{"compound": "fcc Ag (110) on half-Heusler HoAuSn (110), lattice match 2", "method": "r2SCAN+rVV10 with HSE06 band edges", "remark": "this method failed a lab check: a barrier's change between two metals on one substrate; 4f levels left out", "electron barrier [eV]": 0.128, "hole barrier [eV]": -0.0876}
{"compound": "hexagonal AlB2 (0001) on tetragonal Zr3GeO8 (001)", "method": "r2SCAN+rVV10 with HSE06 band edges", "remark": "this method failed a lab check: a barrier's change between two metals on one substrate", "electron barrier [eV]": 1.23, "hole barrier [eV]": 4.49}
{"compound": "Bi (0001)/1L-α-In2Se3 (tetrahedral In down)", "method": "r2SCAN+rVV10 with HSE06 band edges", "remark": "this method failed a lab check: a barrier's change between two contacts, against spectra", "electron barrier [eV]": 0.361, "hole barrier [eV]": 1.18}
{"compound": "Ni2Si on Cd2SeTe(110)", "method": "r2SCAN with HSE06 band edges", "remark": "this method failed a lab check: a barrier's change between two contacts on one III–V crystal; this method failed a lab check: a barrier's change between two nitrides or other such compounds on Si or Ge", "electron barrier [eV]": -0.151, "hole barrier [eV]": 1.25}
{"compound": "bcc Ta (110) on orthorhombic MgTe2O5 (010)", "method": "r2SCAN+rVV10 with HSE06 band edges", "remark": "this method failed a lab check: a barrier's change between two metals on one substrate", "electron barrier [eV]": 2.12, "hole barrier [eV]": 1.16}
{"compound": "Fm-3m Ag(100) on Im-3 IrP3(100)", "method": "r2SCAN+rVV10 with HSE06 band edges", "remark": "this method failed a lab check: a barrier's change between two metals on one substrate", "electron barrier [eV]": 0.899, "hole barrier [eV]": -0.204}
{"compound": "Pbcn V2C(110) on Fd-3m C(110)", "method": "r2SCAN+rVV10 with HSE06 band edges", "remark": "this method failed a lab check: a barrier's change between two metals on one substrate", "electron barrier [eV]": 3.99, "hole barrier [eV]": 1.31}
{"compound": "Cmcm TiSi2(010) on P63/mmc K3Sb(0001)", "method": "r2SCAN+rVV10 with HSE06 band edges", "remark": "this method failed a lab check: a barrier's change between two metals on one substrate", "electron barrier [eV]": 0.591, "hole barrier [eV]": 0.278}
{"compound": "tetragonal Fe2B (101) on trigonal La2O2Se (01-11)", "method": "r2SCAN+rVV10 with HSE06 band edges", "remark": "this method failed a lab check: a barrier's change between two metals on one substrate", "electron barrier [eV]": 1.29, "hole barrier [eV]": 1.97}
{"compound": "MAX-phase Ti2AlN (0001) on orthorhombic Ag2SeO4 (001)", "method": "r2SCAN+rVV10 with HSE06 band edges", "remark": "this method failed a lab check: a barrier's change between two metals on one substrate", "electron barrier [eV]": 0.0330, "hole barrier [eV]": 2.00}
{"compound": "δ-NbN (100) on anti-PbCl2-type Cs2S (001)", "method": "r2SCAN+rVV10 with HSE06 band edges", "remark": "this method failed a lab check: a barrier's change between two metals on one substrate", "electron barrier [eV]": 1.14, "hole barrier [eV]": 2.08}
{"compound": "P-6m2 WC(10-10) on P4mm BaTiO3(100)", "method": "r2SCAN+rVV10 with HSE06 band edges", "remark": "this method failed a lab check: a barrier's change between two metals on one substrate", "electron barrier [eV]": 1.21, "hole barrier [eV]": 2.07}
{"compound": "fcc Ag (111) on monoclinic LaNbO4 (110), lattice match 3", "method": "r2SCAN+rVV10 with HSE06 band edges", "remark": "this method failed a lab check: a barrier's change between two metals on one substrate", "electron barrier [eV]": 2.47, "hole barrier [eV]": 2.79}
{"compound": "La contact to InGaAs2 (110)", "method": "r2SCAN with HSE06 band edges", "remark": "this method failed a lab check: a barrier's change between two contacts on one III–V crystal; this method failed a lab check: a barrier's change between two nitrides or other such compounds on Si or Ge", "electron barrier [eV]": 0.146, "hole barrier [eV]": 0.373}
{"compound": "Pd (111)/1L-ZrSe3", "method": "r2SCAN+rVV10 with HSE06 band edges", "remark": "the sheet didn't stay whole; this method failed a lab check: a barrier's change between two contacts, against spectra", "electron barrier [eV]": 0.373, "hole barrier [eV]": 0.850}
{"compound": "P63/mmc Ta3AlC2(0001) on P42/nmc HfO2(101)", "method": "r2SCAN+rVV10 with HSE06 band edges", "remark": "this method failed a lab check: a barrier's change between two metals on one substrate", "electron barrier [eV]": 1.82, "hole barrier [eV]": 4.48}
{"compound": "Ti3C2Cl2/1L-WSe2", "method": "r2SCAN+rVV10 with HSE06 band edges", "remark": "this method failed a lab check: a barrier's change between two contacts, against spectra", "electron barrier [eV]": 1.11, "hole barrier [eV]": 0.638}
{"compound": "antiperovskite Ti3InN (111) on hexagonal MoSe2 (0001)", "method": "r2SCAN+rVV10 with HSE06 band edges", "remark": "this method failed a lab check: a barrier's change between two metals on one substrate", "electron barrier [eV]": 0.589, "hole barrier [eV]": 0.812}
{"compound": "hexagonal Nb4AlC3 (0001) on hexagonal CdS (0001)A", "method": "r2SCAN+rVV10 with HSE06 band edges", "remark": "this method failed a lab check: a barrier's change between two metals on one substrate", "electron barrier [eV]": 0.369, "hole barrier [eV]": 1.82}
{"compound": "Os contact to BeTe (001)", "method": "r2SCAN with HSE06 band edges", "remark": "this method failed a lab check: a barrier's change between two contacts on one III–V crystal; this method failed a lab check: a barrier's change between two nitrides or other such compounds on Si or Ge", "electron barrier [eV]": 2.20, "hole barrier [eV]": 0.203}
{"compound": "Al-ended γ-LiAlO2-type LiAlO2 (101) covered by In (101)", "method": "r2SCAN+rVV10 with HSE06 band edges", "electron barrier [eV]": 2.89}
{"compound": "fcc Au (100) on orthorhombic SiSe2 (110)", "method": "r2SCAN+rVV10 with HSE06 band edges", "remark": "this method failed a lab check: a barrier's change between two metals on one substrate", "electron barrier [eV]": 0.513, "hole barrier [eV]": 2.14}
{"compound": "tetragonal TiGa3 (001) on cubic YN (100)", "method": "r2SCAN+rVV10 with HSE06 band edges", "remark": "this method failed a lab check: a barrier's change between two metals on one substrate", "electron barrier [eV]": -0.316, "hole barrier [eV]": 1.38}
{"compound": "BaSi contact to Ge (110)", "method": "r2SCAN with HSE06 band edges", "electron barrier [eV]": 0.675, "hole barrier [eV]": -0.0219}